At the r2SCAN+rVV10 level, Y2MnRe3Al4C2 (space group #69) (in the unit cell of Y2MnFe3Al4C2) shows a DOS near EF (about ±0.4 eV) of 0.414 states/eV per atom, a spin polarisation near the Fermi level of -0.48 % and a maximum local spin moment of 1.569 μ_B.
At the PBEsol level, CsRbIn2O2 (space group #8) shows a lowest Γ-point phonon frequency excluding acoustic modes (imaginary reported as negative) of 50.47 cm⁻¹, a direction-averaged optical dielectric constant of 5.861 and a polarization-averaged long-wavelength refractive index of 2.421.
At the r2SCAN level, Ta5Pt (space group #12) (ε_biax = +1.5% in the (100) plane) shows a DOS near EF (about ±0.2 eV) of 0.635 states/eV per atom, an E_strained − E_unstrained of 7.012 meV atom⁻¹ and a mean in-plane stress (negative in compression) of 4.228 GPa.
According to LAK, Zr2TiN (space group #71) has a DOS near EF (about ±0.2 eV) of 0.550 states/eV per atom and an average Fermi velocity of 3.399 10⁵ m/s.
According to PBEsol, CsYRuH6 (space group #216) has a volume per atom of 12 A^3/atom.
According to PET-MAD-S 1.6 (machine-learned potential), Cu2HgSiSeS3 (space group #8) has an isotropic aggregate VS of 2.202 km/s and a ΘD (elastic) of 270.8 K.
At the HSE06 level, Mg6Cu2AuBi3 (space group #71) shows a lowest Γ-point phonon frequency excluding acoustic modes (imaginary reported as negative) of -31.68 cm⁻¹.
At the r2SCAN level, W2RuNi (space group I4/mmm) shows a ρph(300 K) in the ab plane of 9.712 μΩ·cm, a phonon-induced electrical resistivity in the c direction at 300 K of 12.40 μΩ·cm, an electron-phonon interaction constant lambda of 0.392 and an electronic MFP λe (T = 300 K) of 10.01 nm.
According to GAM, Ta5VSn6 (space group #12) (remark: doubtful: it includes the strain energy of another functional's geometry) has an energy of mixing ΔE_mix (reference states: VSn and TaSn, both in space group P6/mmm) of 12.61 meV atom⁻¹.
According to PBEsol+SOC, SrHfCoAs2 (space group #119) has a DOS near EF (about ±0.2 eV) of 0.458 states/eV per atom, a maximum local spin moment of 1.109 μ_B and a largest orbital moment magnitude on any atom of 0.097 μ_B.
According to PBEsol+SOC, IrNiCu (space group #156) has a net magnetization of 0.2 μ_B/atom.
According to OFR2, VSnS2Se2 (space group #164) has a net magnetization of 0.2 μ_B/atom.
At the HSEsol level, YPt3P (space group P4mm) (-2% biaxial strain in the (001) plane) shows a calculated band-gap energy of 0.0 eV.
At the AM05 level, Hf2Si (dihafnium silicide) (space group #140) (ε_[110] = -2%, uniaxial) shows a DOS near EF (about ±0.2 eV) of 0.430 states/eV per atom, an E_strained − E_unstrained of 5.647 meV atom⁻¹ and a uniaxial stress (tension positive) of -5.031 GPa.
According to optPBE-vdW, Y5C (space group #166) (in the unit cell of La5C) has a DOS near EF (about ±0.2 eV) of 1.367 states/eV per atom.
According to MACE-MPA-0 (machine-learned potential), LaCuGaAl2 (space group #44) has a lowest Γ-point phonon frequency excluding acoustic modes (imaginary reported as negative) of 83.40 cm⁻¹.
According to PBEsol, RbNaZrF6 (space group #149) has a Hill shear modulus of 9.11 GPa, a Young's modulus E in the Hill approximation of 23.77 GPa, an elastic stiffness constant C11 of 39.31 GPa, an elastic stiffness constant C12 of 20.78 GPa and an elastic stiffness constant C13 of 13.06 GPa.
In the lab, Ba2GeO4 (orthorhombic, Pnma) shows a refractive index of 1.83 (at 589 nm, least principal value). At the r2SCAN level, Ba2GeO4 (barium orthogermanate) (space group #139) shows a lowest Γ-point phonon frequency excluding acoustic modes (imaginary reported as negative) of 104.2 cm⁻¹, a direction-averaged optical dielectric constant of 4.143, a polarization-averaged long-wavelength refractive index of 2.035 and a birefringence (ne − no) of -0.029.
At the PBEsol level, Pt2AgAu5 (space group #139) shows a formation enthalpy of 0.0 eV/atom.
At the PBEsol level, Hg2Zn4S3Se3 (space group P3m1) (-2% uniaxial strain along [0001]) shows a volume per atom of 23 A^3/atom.
At the r2SCAN level, YSc3Al4Ge4 (space group #8) shows a unit-cell edge length a of 7.892 Å, a length of lattice vector b of 11.16 Å, a cell parameter along the c axis of 5.416 Å, a calculated density of 4.650 g/cm³, an average distance from each atom to its closest neighbor of 2.697 Å and a ∠(a, c) of the conventional cell of 111.4 degrees.
According to r2SCAN, Hf2RhCu (space group #123) has a DOS near EF (about ±0.2 eV) of 0.906 states/eV per atom and an average Fermi velocity of 3.742 10⁵ m/s.
According to MACE-MPA-0 (machine-learned potential), NaAcPb2Se4 (space group #139) has a Hill shear modulus of 21.48 GPa, a Young's modulus E in the Hill approximation of 54.94 GPa, an elastic stiffness constant C11 of 102.6 GPa, an elastic stiffness constant C12 of 17.43 GPa, an elastic stiffness constant C13 of 16.20 GPa and an elastic stiffness constant C33 of 72.81 GPa.
At the SOGGA11 level, Al2BP3 (space group #44) (ε_biax = +0.75% in the (001) plane) shows a calculated band-gap energy of 0.4 eV.